First-principles data

The (243) face of Co (cobalt) [Fm$\bar{3}$m] (unreconstructed (111) vicinal) was studied in LDA on rescaled PBEsol geometries (remark: not checked against measurements), where its work function equals 4.96 eV. Experiment gives Co (fcc, Fm-3m) a work function of 5 eV.
(111) cleavage with W replacing Ir atoms at the fracture plane in Ir (iridium) [Fm$\bar{3}$m] (tungsten sheet concentration 3.91/nm², equivalent to 1 in every 4 primitive planar cells, neutral supercell, split at an interlayer distance of 2.22 Å and then relaxed, W on the exposed face) was studied in r2SCAN, where its work function (of the face with W) equals 5.45 eV.
Within r2SCAN, the (100) face of FeAl (iron monoaluminide) [Pm$\bar{3}$m] (17.0 Å asymmetric slab, cleavage between layers 1.42 Å apart, Fe outermost on one side, Al outermost on the other, reconstruction in a 5.68 Å by 5.68 Å cell) (remark: a lower, probably false magnetic state was set aside) is found to have a work function (on the side cut with Fe outermost) of 4.87 eV and a work function (on the side cut with Al outermost) of 3.15 eV.
The (311) face of Pt (platinum) [Fm$\bar{3}$m] (15.4 Å slab model cut between planes separated by 1.19 Å, atomic positions optimized in a (1×1) cell) was studied in r2SCAN (remark: a lower, probably false magnetic state was set aside), where its work function equals 5.61 eV. When Pt (fcc (A1), Fm-3m) is measured, the work function is 5.3 eV (thermionic).
(111) cleavage through a layer of interstitial C in Rh (rhodium) [Fm$\bar{3}$m] (carbon sheet concentration 4.0/nm², equivalent to 1 in every 4 primitive planar cells, neutral supercell, split at an interlayer distance of 2.19 Å and then relaxed, C on the exposed face) was studied in r2SCAN (remark: r2SCAN probably overstates the clean faces' magnetism), where its work function (of the face with C) equals 5.66 eV.